Computed values

Formula  Functional  Remark  Valence offset (film less substrate) [eV]  Conduction offset (film less substrate) [eV]
Pn-3m Cu2O(110) on Fm-3m RbH(110)  r2SCAN+rVV10 with HSE06 band edges  -  1.29  -0.659
Pnna GeAsSe(001)/P21/c TaON(100) heterojunction  r2SCAN+rVV10 with HSE06 band edges  -  1.32  0.524
Fm-3m Ar(100) on Cmcm InPO4(011)  r2SCAN+rVV10 with HSE06 band edges  -  -2.24  3.64
Fm-3m ThO2(110)/I-42d ZnSiAs2(110) heterojunction  r2SCAN+rVV10 with HSE06 band edges  -  -3.60  0.738
Fm-3m SrTe(100)/Fm-3m Mg2Sn(110) heterojunction  r2SCAN+rVV10 with HSE06 band edges  -  -2.00  0.160
Fm-3m PbS(100)/I4/mmm Rb2HgO2(001) heterojunction  r2SCAN+rVV10 with HSE06 band edges  -  1.48  -1.47
P2/c InNbO4(010)/P-31m BaSb2O6(10-11) heterojunction  r2SCAN+rVV10 with HSE06 band edges  -  0.367  0.371
F-43m GaP(100)/P4/nmm TmOI(001) heterojunction  r2SCAN+rVV10 with HSE06 band edges  4f levels left out  1.78  -0.0197
P4/mbm RbAlF4(001)/C2221 Y3TaO7(010) heterojunction  r2SCAN+rVV10 with HSE06 band edges  -  -3.08  1.51
Pnma Ca2Ge(100)/F-43m AlSb(111)B heterojunction, lattice match 2  r2SCAN+rVV10 with HSE06 band edges  -  0.756  -0.104
P-4m2 AlInP2(100) [zincblende (110)] on I-42d CuInS2(101), fit 3  r2SCAN+rVV10 with HSE06 band edges  -  -0.0283  0.970
Immm Li2PdO2(001) on P63mc ZnO(10-10)  r2SCAN+rVV10 with HSE06 band edges  -  0.923  1.65
Pnma GeSe(100)/P-3m1 Pr2O3(0001) heterojunction, lattice match 2  r2SCAN+rVV10 with HSE06 band edges  4f levels left out  2.34  -1.53
C2/c Bi2Se3O10(100)/Fm-3m SrF2(111) heterojunction  r2SCAN+rVV10 with HSE06 band edges  -  1.16  -3.21
I4/mmm Na2HgO2(110)/F-43m ZnSe(110) heterojunction  r2SCAN+rVV10 with HSE06 band edges  -  -1.63  -1.18
Fddd RuAl2(111)/P63/mmc BN(0001) heterojunction, lattice match 2  r2SCAN+rVV10 with HSE06 band edges  -  3.38  -1.54
I-42m Ag2BaGeS4(100)/F-43m BeTe(111)B heterojunction  r2SCAN+rVV10 with HSE06 band edges  -  -0.614  -1.37
Cc Cu2GeS3(010) on F-43m InP(110)  r2SCAN+rVV10 with HSE06 band edges  -  0.622  0.470
Fm-3m SrO(100) on I-42d CuGaS2(110)  r2SCAN+rVV10 with HSE06 band edges  -  -1.88  0.714
Pmn21 Cu2HgSiS4(110)/Pmc21 AlGaN2(010) [wurtzite (10-10)] heterojunction  r2SCAN+rVV10 with HSE06 band edges  -  1.65  -1.10
P-4m2 InGaSb2(112) [zincblende (110)]/Immm Na2PtO2(001) heterojunction  r2SCAN+rVV10 with HSE06 band edges  -  0.688  -2.39
I-42d ZnGeAs2(100)/I4/mmm Sr2TiO4(001) heterojunction  r2SCAN+rVV10 with HSE06 band edges  -  3.07  0.553
Fm-3m MgO(100) on Pnma SrHfO3(010)  r2SCAN+rVV10 with HSE06 band edges  -  0.174  1.12
F-43m BN(110) on Pnma Bi2S3(100)  r2SCAN+rVV10 with HSE06 band edges  -  -1.14  3.02